Task: estimate the r2SCAN meta-GGA result for Sr3Au2Sn (P4/mmm, tetragonal).
Answer: interband ε2 (3 eV) 6.8 and interband ε2 (5 eV) 4.2

Q: What does r2SCAN meta-GGA give for CaMgPd5P2 (P4/mmm, tetragonal)?
A: The interband ε2 (3 eV) is 8.5 and the interband ε2 (5 eV) is 4.4.